When wurtzite AlN co-doped with Be (25% of cation sites) and Ti (25% of cation sites) (zero external stress, random alloy modelled by one Al$_{24}$Be$_{12}$Ti$_{12}$N$_{48}$ SQS) is calculated with LDA (remark: functionals disagree widely), the static dielectric tensor component ε$_{11}$ = ε$_{22}$ at constant strain (3 ∥ c) is 11.72 and the static k value along c at fixed strain is 21.98. When w-Al$_{0.75}$Sc$_{0.25}$N with 12.5% Zr and 4.17% compensating vacancies on the cation sublattice (zero external stress, random alloy modelled by one Al$_{28}$Sc$_{12}$Zr$_6$N$_{48}$ SQS) is calculated with PBEsol, the static dielectric tensor component ε$_{11}$ = ε$_{22}$ at constant strain (3 ∥ c) is 10.95 and the static k value along c at fixed strain is 18.90. We ran r²SCAN on wurtzite ZnO co-doped with Na (16.7% of cation sites) and Al (16.7% of cation sites) (zero external stress, random alloy modelled by one Zn$_{32}$Na$_8$Al$_8$O$_{48}$ SQS) (remark: not checked against measurements) and found that its static dielectric tensor component ε$_{11}$ = ε$_{22}$ at constant strain (3 ∥ c) is 8.45 and its static k value along c at fixed strain is 9.19. When Be-doped wurtzite AlN with 12.5% cation substitution and compensating N vacancies on 4.17% of N sites (zero external stress, random alloy modelled by one Al$_{42}$Be$_6$N$_{46}$ SQS) is calculated with PBEsol, the static dielectric tensor component ε$_{11}$ = ε$_{22}$ at constant strain (3 ∥ c) is 8.20 and the static k value along c at fixed strain is 9.94. When wurtzite AlN alloyed with Y at 8.33% of the cation sites ((0001) growth plane, +1% biaxial strain, disorder represented by a single quasi-random Al$_{44}$Y$_4$N$_{48}$ supercell) is calculated with r²SCAN (remark: not checked against measurements), the static dielectric tensor component ε$_{11}$ = ε$_{22}$ at constant strain (3 ∥ c) is 8.65 and the static k value along c at fixed strain is 10.53. We ran HSE06 on wurtzite AlN co-doped with Mg (25% of cation sites) and Ti (25% of cation sites) (zero external stress, random alloy modelled by one Al$_{24}$Mg$_{12}$Ti$_{12}$N$_{48}$ SQS) and found that its static dielectric tensor component ε$_{11}$ = ε$_{22}$ at constant strain (3 ∥ c) is 9.69 and its static k value along c at fixed strain is 12.20. We ran LDA on wurtzite GaN doped with 25% Sc on the cation sites, with the dopants aligned in continuous columns along the c axis (fully relaxed Ga$_{36}$Sc$_{12}$N$_{48}$ supercell) (remark: not checked against measurements) and found that its static dielectric tensor component ε$_{11}$ = ε$_{22}$ at constant strain (3 ∥ c) is 10.68 and its static k value along c at fixed strain is 12.43. We ran PBEsol on wurtzite AlN co-doped with Mg (8.33% of cation sites) and Si (8.33% of cation sites) ((0001) growth plane, +3% biaxial strain, disorder represented by a single quasi-random Al$_{40}$Mg$_4$Si$_4$N$_{48}$ supercell) (remark: not checked against measurements) and found that its static dielectric tensor component ε$_{11}$ = ε$_{22}$ at constant strain (3 ∥ c) is 9.12 and its static k value along c at fixed strain is 10.78. When wurtzite AlN with Gd on 16.7% of the cation sites (stress-free, one quasi-random Al40Gd8N48 cell) is calculated with LDA, the static dielectric tensor component ε$_{11}$ = ε$_{22}$ at constant strain (3 ∥ c) is 9.76 and the static k value along c at fixed strain is 11.88. We ran r2SCAN+rVV10 on wurtzite AlN alloyed with Sc at 25% of the cation sites (zero external stress, random alloy modelled by one Al$_{36}$Sc$_{12}$N$_{48}$ SQS) and found that its static dielectric tensor component ε$_{11}$ = ε$_{22}$ at constant strain (3 ∥ c) is 9.03 and its static k value along c at fixed strain is 11.97. We ran PBEsol on wurtzite ZnO with Mg on 16.7% of the cation sites ((0001) film at 0% biaxial strain, one quasi-random Zn40Mg8O48 cell) (remark: not checked against measurements) and found that its static dielectric tensor component ε$_{11}$ = ε$_{22}$ at constant strain (3 ∥ c) is 8.84 and its static k value along c at fixed strain is 9.79. We ran r²SCAN on wurtzite AlN co-doped with Mg (16.7% of cation sites) and Hf (16.7% of cation sites) ((0001) growth plane, -1% biaxial strain, disorder represented by a single quasi-random Al$_{32}$Mg$_8$Hf$_8$N$_{48}$ supercell) (remark: not checked against measurements) and found that its static dielectric tensor component ε$_{11}$ = ε$_{22}$ at constant strain (3 ∥ c) is 8.81 and its static k value along c at fixed strain is 11.38. When B-doped wurtzite AlN with B on 16.7% of cation sites, confined to alternate (0001) planes (fully relaxed Al$_{40}$B$_8$N$_{48}$ supercell) is calculated with r²SCAN, the static dielectric tensor component ε$_{11}$ = ε$_{22}$ at constant strain (3 ∥ c) is 9.02 and the static k value along c at fixed strain is 9.56. We ran HSE06 on wurtzite GaN co-doped with Zn (33.3% of cation sites) and Ta (16.7% of cation sites) (zero external stress, random alloy modelled by one Ga$_{24}$Zn$_{16}$Ta$_8$N$_{48}$ SQS) (remark: not checked against measurements) and found that its static dielectric tensor component ε$_{11}$ = ε$_{22}$ at constant strain (3 ∥ c) is 11.09 and its static k value along c at fixed strain is 13.91. We ran r²SCAN on wurtzite Al$_{0.75}$Sc$_{0.25}$N alloyed with Lu at 8.33% of the cation sites (zero external stress, random alloy modelled by one Al$_{32}$Sc$_{12}$Lu$_4$N$_{48}$ SQS) and found that its static dielectric tensor component ε$_{11}$ = ε$_{22}$ at constant strain (3 ∥ c) is 9.47 and its static k value along c at fixed strain is 12.95. When w-AlN with 6.25% Si and 2.08% compensating vacancies on the cation sublattice ((0001) growth plane, -2% biaxial strain, disorder represented by a single quasi-random Al$_{44}$Si$_3$N$_{48}$ supercell) is calculated with r²SCAN (remark: not checked against measurements), the static dielectric tensor component ε$_{11}$ = ε$_{22}$ at constant strain (3 ∥ c) is 7.65 and the static k value along c at fixed strain is 9.00. When wurtzite AlN alloyed with B at 2.08% of the cation sites (zero external stress, random alloy modelled by one Al$_{47}$BN$_{48}$ SQS) is calculated with LDA, the static dielectric tensor component ε$_{11}$ = ε$_{22}$ at constant strain (3 ∥ c) is 8.15 and the static k value along c at fixed strain is 9.60. When AlN (wurtzite, P6_3mc) ((0001) film, ε$_{xx}$ = ε$_{yy}$ = -1%) is calculated with r²SCAN (remark: not checked against measurements), the static dielectric tensor component ε$_{11}$ = ε$_{22}$ at constant strain (3 ∥ c) is 7.61 and the static k value along c at fixed strain is 9.00. When wurtzite Al$_{0.67}$Sc$_{0.33}$N co-doped with Mg (2.08% of cation sites) and Hf (2.08% of cation sites) (zero external stress, random alloy modelled by one Al$_{30}$Sc$_{16}$HfMgN$_{48}$ SQS) is calculated with r²SCAN, the static dielectric tensor component ε$_{11}$ = ε$_{22}$ at constant strain (3 ∥ c) is 9.54 and the static k value along c at fixed strain is 13.33. We ran HSE06 on wurtzite Al$_{0.75}$Sc$_{0.25}$N alloyed with La at 12.5% of the cation sites (zero external stress, random alloy modelled by one Al$_{30}$Sc$_{12}$La$_6$N$_{48}$ SQS) and found that its static dielectric tensor component ε$_{11}$ = ε$_{22}$ at constant strain (3 ∥ c) is 11.40 and its static k value along c at fixed strain is 15.29. We ran r2SCAN+rVV10 on wurtzite AlN alloyed with In at 33.3% of the cation sites ((0001) growth plane, -1% biaxial strain, disorder represented by a single quasi-random Al$_{32}$In$_{16}$N$_{48}$ supercell) (remark: not checked against measurements) and found that its static dielectric tensor component ε$_{11}$ = ε$_{22}$ at constant strain (3 ∥ c) is 8.90 and its static k value along c at fixed strain is 10.23. When wurtzite GaN co-doped with Mg (12.5% of cation sites) and Si (12.5% of cation sites) (zero external stress, random alloy modelled by one Ga$_{36}$Mg$_6$Si$_6$N$_{48}$ SQS) is calculated with LDA (remark: not checked against measurements), the static dielectric tensor component ε$_{11}$ = ε$_{22}$ at constant strain (3 ∥ c) is 9.80 and the static k value along c at fixed strain is 10.78. We ran HSE06 on wurtzite AlN alloyed with Ga at 16.7% of the cation sites (zero external stress, random alloy modelled by one Al$_{40}$Ga$_8$N$_{48}$ SQS) and found that its static dielectric tensor component ε$_{11}$ = ε$_{22}$ at constant strain (3 ∥ c) is 7.97 and its static k value along c at fixed strain is 9.28. We ran HSE06 on wurtzite GaN with Sc on 41.7% of the cation sites, with the dopants confined to every second basal plane (stress-free, Ga28Sc20N48 cell) (remark: not checked against measurements) and found that its static dielectric tensor component ε$_{11}$ = ε$_{22}$ at constant strain (3 ∥ c) is 10.90 and its static k value along c at fixed strain is 12.31.